Simulation summary

Within ωB97M-V/SMD//B3LYP-D4 with no outer waters, aqueous [TaO(HPO4)(OH)3(H2O)]²⁻ (distorted octahedral, singlet, ligand bound by 1 phosphoryl O, protonated at phosphoryl O; ligand, in any protonation state: phosphate) is found to have a Wiberg bond order from Ta to the ligand's phosphoryl O of 0.59, a Wiberg index of the tantalum–oxo bond of 1.65, a lowest Ta–OH Wiberg bond index of 0.58, a largest Ta–O(hydroxo) Wiberg bond index of 0.78 and a Wiberg bond index for Ta–O(aqua) of 0.20.